α-gallium mononitride, B_{Ga}-P_{N}, Q = +1, S = 1/2, point group ~Cs | DD-PBE0 on HSE06 geometries (remark: this charge is never the stable one) | sum of B atomic spin populations 0.06 electrons | sum of Ga atomic spin populations 0.05 electrons | sum of N atomic spin populations 0.56 electrons | sum of P atomic spin populations 0.34 electrons
4H-carborundum, B_{C}-Si_{C}, kk configuration on the C sublattice in 4H, 0 charge state, total spin 1/2, near-C1 symmetry | DD-PBE0 on HSE06 geometries | sum of B atomic spin populations 0.22 electrons | sum of C atomic spin populations 0.28 electrons | sum of Si atomic spin populations 0.50 electrons